First-principles data

| crystal | case | method | remark | result |
|---|---|---|---|---|
| Si(100)-(2×1), with one OH and one H on each dimer, and every OH on the same side of the row | N atom (in C12H31MoN4; bonded to 2 C and Mo; accepting an H bond from O) of reacted Mo(NtBu)2(NMe2)2 (turned into C12H31MoN4 (with H from the slab, on O)), coverage 0.42 per nm² | r2SCAN ΔSCF on r2SCAN+rVV10 geometries | its lab check passed, but had no case like this; the surface is metastable, as it has a lower form; other products may be lower | N 1s binding energy (referenced to the vacuum level of the adsorbate-free surface, calibrated to one measured line) 402.31 eV |
| clean m-HfO2(001) | N atom (bonded to N, and to O and Hf of the surface) of intact adsorbed N2O, coverage 0.95 per nm² | HSE06 ΔSCF on r2SCAN+rVV10 geometries | its lab check passed, but had no case like this; the surface is metastable, as it has a lower form; less sure, as electrons probably drifted into a level that the hole pulls down | N 1s binding energy (referenced to the vacuum level of the adsorbate-free surface, calibrated to one measured line) 407.24 eV |
| bare AlN(10-10) | surface N atom (bonded to 3 Al, and to Si of the adsorbate; 0.1 Å above the adsorbate-free surface's top heavy atom) beside intact adsorbed SiH2I2, coverage 1.08 per nm² | HSE06 ΔSCF on r2SCAN+rVV10 geometries | its lab check passed, but had no case like this; at best metastable, as a reacted form is lower | N 1s binding energy (referenced to the vacuum level of the adsorbate-free surface, calibrated to one measured line) 402.16 eV; XPS chemical shift of N 1s from the substrate component 1.04 eV |
| α-cristobalite SiO2(101) with 4.9 Q³ silanols/nm² | N atom (in a molecule with no bond to the surface; bonded to 2 C and Zr; one of 4 alike) of intact adsorbed Zr(NEtMe)4, coverage 0.61 per nm² | PBEsol ΔSCF on r2SCAN+rVV10 geometries | its lab check passed, but had no case like this; at best metastable, as a reacted form is lower | N 1s binding energy (referenced to the vacuum level of the adsorbate-free surface, calibrated to one measured line) 403.08 eV |
| amorphous InGaZnO4 with a surface OH density of 6.9 nm⁻² | N atom (bonded to 2 C and Si, and to Ga of the surface) of intact adsorbed SiH2(NEt2)2, coverage 0.43 per nm² | r2SCAN ΔSCF on r2SCAN+rVV10 geometries | its lab check passed, but had no case like this; one small patch, and a learned potential made the glass; the surface is metastable, as it has a lower form; at best metastable, as a reacted form is lower; a bond of the surface opens | N 1s binding energy (referenced to the vacuum level of the adsorbate-free surface, calibrated to one measured line) 403.55 eV |
| clean (10-10) surface of GaN | surface N atom (bonded to 4 Ga; 0.1 Å below the adsorbate-free surface's top heavy atom) beside reacted NF3 (split into N2 (with N from the slab, on Ga) and 3 × F (on Ga)), coverage 1.01 per nm² | r2SCAN ΔSCF on r2SCAN+rVV10 geometries | its lab check passed, but had no case like this; other products may be lower | N 1s binding energy (referenced to the vacuum level of the adsorbate-free surface, calibrated to one measured line) 401.47 eV; XPS chemical shift of N 1s from the substrate component -0.32 eV; initial-state contribution to the N 1s core-level shift relative to the substrate peak -0.41 eV; final-state contribution to the N 1s core-level shift relative to the substrate peak 0.09 eV |
| clean (0001) surface of β-Si3N4 | N atom (bonded to C and Ta) of intact adsorbed Ta(NtBu)(NEt2)3, coverage 0.67 per nm² | PBEsol ΔSCF on r2SCAN+rVV10 geometries | its lab check passed, but had no case like this; the surface is metastable, as it has a lower form | N 1s binding energy (referenced to the vacuum level of the adsorbate-free surface, calibrated to one measured line) 403.22 eV; XPS chemical shift of N 1s from the substrate component 0.41 eV |
| hydroxylated α-Al2O3(0001) substrate with 5.1 × 10¹⁴ terminal and 5.1 × 10¹⁴ bridging OH groups per cm² | N atom (bonded to 2 C, and to Al of the surface) of intact adsorbed pyridine, coverage 0.73 per nm² | HSE06 ΔSCF on r2SCAN+rVV10 geometries | a bond of the surface opens | N 1s binding energy (referenced to the vacuum level of the adsorbate-free surface, calibrated to one measured line) 406.34 eV |
| uncovered (111) face of copper | N atom (bonded to 2 C and Sn; one of 2 alike) of intact adsorbed Sn(NMe2)4, coverage 0.67 per nm² | PBEsol ΔSCF on r2SCAN+rVV10 geometries | its lab check passed, but had no case like this; partly dissociated, with a bond stretched by over 18%; at best metastable, as a reacted form is lower | EB(N 1s) (EF = 0, calibrated to one experimental line) 397.39 eV |
| clean (100) surface of TiN | N atom (in C9H24N3Zr; bonded to 2 C and Zr) of the adsorbed product of the step Zr(NEtMe)4 → Zr(NEtMe)3* + NEtMe*, coverage 0.86 per nm² | PBEsol ΔSCF on r2SCAN+rVV10 geometries | its lab check passed, but had no case like this; the product may have lower forms; the hole is probably overscreened in this small cell | EB(N 1s) (EF = 0, calibrated to one experimental line) 398.87 eV; XPS chemical shift of N 1s from the substrate component 1.44 eV |
| 1 ML H(fcc)/Ru(0001) | N atom (in C12H31MoN4, which has no bond to the surface; bonded to C and Mo; one of 2 alike) of reacted Mo(NtBu)2(NMe2)2 (turned into C12H31MoN4 (with H from the slab, with no bond to the surface)), coverage 0.63 per nm² | r2SCAN ΔSCF on r2SCAN+rVV10 geometries | its lab check passed, but had no case like this; other products may be lower; a charge-transfer final state, so the main line may lie higher | EB(N 1s) (EF = 0, calibrated to one experimental line) 397.65 eV |
| uncovered (110) face of tungsten | N atom (in C8H21N2Si; bonded to 2 C and Si, and to W of the surface) of reacted SiH2(NEt2)2 (split into C8H21N2Si (on W) and H (on W)), coverage 0.67 per nm² | PBEsol ΔSCF on r2SCAN+rVV10 geometries | its lab check passed, but had no case like this; other products may be lower | EB(N 1s) (EF = 0, calibrated to one experimental line) 399.17 eV |
| clean C54-TiSi2(001) slab | N atom (in C9H24N3Ti; bonded to 2 C and Ti; one of 2 alike) of reacted Ti(NEtMe)4 (split into C9H24N3Ti (on Si and Ti) and C3H8N (on Ti)), coverage 0.64 per nm² | PBEsol ΔSCF on r2SCAN+rVV10 geometries | its lab check passed, but had no case like this; the thin slab distorts; the surface is metastable, as it has a lower form; other products may be lower | EB(N 1s) (EF = 0, calibrated to one experimental line) 398.02 eV |
| clean Ge(100)-p(2×2) with buckled dimers | N atom (in C6H18N3Sn; bonded to 2 C and Sn, and to Ge of the surface; one of 2 alike) of the adsorbed product of the step Sn(NMe2)4 → Sn(NMe2)3* + NMe2*, coverage 0.78 per nm² | HSE06 ΔSCF on r2SCAN+rVV10 geometries | its lab check passed, but had no case like this; the product may have lower forms | N 1s binding energy (referenced to the vacuum level of the adsorbate-free surface, calibrated to one measured line) 404.06 eV |
| hydroxylated (001) surface of anatase TiO2 with 4.7 terminal OH groups per nm² | N atom (bonded to 2 H and N, and to Ti of the surface; one of 2 alike) of intact adsorbed N2H4, coverage 0.78 per nm² | HSE06 ΔSCF on r2SCAN+rVV10 geometries | the real surface's full reconstruction is left out | N 1s binding energy (referenced to the vacuum level of the adsorbate-free surface, calibrated to one measured line) 406.72 eV |
| distorted cubic TaN(100) without adsorbates | surface N atom (bonded to 2 Ta, and to Si of the adsorbate; 1.2 Å above the adsorbate-free surface's top heavy atom) beside reacted SiCl2 (split into ClSi (on N and Ta) and Cl (on Ta)), coverage 0.65 per nm² | RPBE ΔSCF on r2SCAN+rVV10 geometries | its lab check passed, but had no case like this; the thin slab distorts; the surface is metastable, as it has a lower form; includes a rearrangement of the slab; the slab is probably too thin, so it may be 0.4 eV off; other products may be lower | EB(N 1s) (EF = 0, calibrated to one experimental line) 396.22 eV; XPS chemical shift of N 1s from the substrate component -2.23 eV |